First-principles data

We ran ωB97M-V/SMD//B3LYP-D4 with no outer waters on the aqueous conversion of [Fe(C4H5NO4)(H2O)3]⁺ (octahedral, sextet, ligand bound by 1 amine N and 2 carboxyl O) to [Fe(C4H6NO4)(OH)(H2O)2]⁺ (octahedral, sextet, ligand bound by 1 amine N and 2 carboxyl O, protonated at carboxyl O) (balanced by liquid water; ligand, in any protonation state: L-aspartate) (remark: not checked against measurements) and found that its standard Gibbs energy change at 25 °C is 10.3 kJ/mol. We ran LC-ωPBE-D3(BJ)/SMD//B3LYP-D4 with no outer waters on the aqueous conversion of [CeF(H2O)7]³⁺ (square antiprismatic, singlet) to [CeF(H2O)8]³⁺ (tricapped trigonal prismatic, singlet) (balanced by liquid water) (remark: not checked against measurements) and found that its standard Gibbs energy change at 25 °C is 11.0 kJ/mol. When the aqueous conversion of [Zn(C4H5NO4)(H2O)3] (octahedral, singlet, ligand bound by 1 amine N and 2 carboxyl O) to [Zn(C4H5NO4)(H2O)4] (octahedral, singlet, ligand bound by 1 amine N and 1 carboxyl O) (balanced by liquid water; ligand, in any protonation state: iminodiacetate) is calculated with r2SCAN-D4/SMD//B3LYP-D4 with no outer waters (remark: not checked against measurements), the standard Gibbs energy change at 25 °C is 28.3 kJ/mol. When the aqueous conversion of [VO(O2)(OH)(H2O)3] (distorted pentagonal bipyramidal, singlet, ligand bound by 2 O) to [VO(HO2)(OH)2] (tetrahedral, singlet, ligand bound by 1 O, protonated at O) (balanced by liquid water; ligand, in any protonation state: peroxide) is calculated with PBE0-D3(BJ)/SMD//B3LYP-D4 with no outer waters (remark: not checked against measurements), the standard Gibbs energy change at 25 °C is -36.5 kJ/mol. We ran ωB97M-V/SMD//B3LYP-D4 with no outer waters on the aqueous conversion of [VO(C6H7O7)(OH)(H2O)]⁺ (distorted octahedral, singlet, ligand bound by 1 alcohol O and 2 carboxyl O, protonated at carboxyl O ×3) to [VO(C6H6O7)(H2O)2]⁺ (octahedral, singlet, ligand bound by 1 alcohol O and 2 carboxyl O, protonated at carboxyl O ×2) (balanced by liquid water; ligand, in any protonation state: citrate) (remark: not checked against measurements) and found that its standard Gibbs energy change at 25 °C is 11.9 kJ/mol. We ran r2SCAN-D4/SMD//B3LYP-D4 with no outer waters on the aqueous conversion of [Co(C6H5N3)(H2O)5]³⁺ (octahedral, singlet, ligand bound by 1 ring N, protonated at ring N) to [Co(C6H5N3)(H2O)5]³⁺ (octahedral, quintet, ligand bound by 1 ring N, protonated at ring N) (ligand, in any protonation state: benzotriazole) (remark: not checked against measurements) and found that its standard Gibbs energy change at 25 °C is 48.2 kJ/mol. We ran ωB97M-V/SMD//B3LYP-D4 with no outer waters on the aqueous conversion of [Sb(C3H2O4)(OH)(H2O)] (seesaw, singlet, ligand bound by 2 carboxyl O) to [Sb(C3H2O4)(OH)] (trigonal pyramidal, singlet, ligand bound by 2 carboxyl O) (balanced by liquid water; ligand, in any protonation state: malonate) (remark: not checked against measurements) and found that its standard Gibbs energy change at 25 °C is 2.1 kJ/mol. We ran ωB97M-V/SMD//B3LYP-D4 with 12 explicit outer waters and a learned potential's vibrations on the aqueous conversion of [Sc(HPO4)(H2O)5]⁺ (capped trigonal prismatic, singlet, ligand bound by 2 phosphoryl O, protonated at phosphoryl O) to [Sc(HPO4)(H2O)7]⁺ (square antiprismatic, singlet, ligand bound by 1 phosphoryl O, protonated at phosphoryl O) (balanced by liquid water; ligand, in any protonation state: phosphate) (remark: not checked against measurements; unsure by about 10 kJ/mol) and found that its standard Gibbs energy change at 25 °C is 22.0 kJ/mol. We ran ωB97M-V/SMD//B3LYP-D4 with 12 explicit outer waters and a learned potential's vibrations on the aqueous conversion of [Hg(NH3)(H2O)5]²⁺ (octahedral, singlet) to [Hg(NH3)(H2O)3]²⁺ (seesaw, singlet) (balanced by liquid water) (remark: not checked against measurements; unsure by about 10 kJ/mol) and found that its standard Gibbs energy change at 25 °C is 8.0 kJ/mol. We ran ωB97M-V/SMD//B3LYP-D4 with no outer waters on the aqueous conversion of HSO3⁻ (singlet, protonated at O) to HSO3⁻ (singlet, protonated at S) (ligand, in any protonation state: sulfite) (remark: not checked against measurements) and found that its standard Gibbs energy change at 25 °C is 0.1 kJ/mol. When the aqueous conversion of [Fe(CN)(H2O)5]²⁺ (octahedral, sextet, ligand bound by 1 C) to [Fe(HCN)(OH)(H2O)4]²⁺ (octahedral, sextet, ligand bound by 1 N, protonated at C) (balanced by liquid water; ligand, in any protonation state: cyanide) is calculated with PBE0-D3(BJ)/SMD//B3LYP-D4 with no outer waters (remark: not checked against measurements), the standard Gibbs energy change at 25 °C is -14.4 kJ/mol. When the aqueous conversion of [Y(HO2)2(H2O)5]⁺ (distorted tricapped trigonal prismatic, singlet, ligand bound by 2 O and 2 OH, protonated at coordinated O ×2) to [Y(HO2)2(H2O)4]⁺ (dodecahedral, singlet, ligand bound by 2 O and 2 OH, protonated at coordinated O ×2) (balanced by liquid water; ligand, in any protonation state: peroxide) is calculated with PBE0-D3(BJ)/SMD//B3LYP-D4 with no outer waters (remark: not checked against measurements), the standard Gibbs energy change at 25 °C is -17.8 kJ/mol.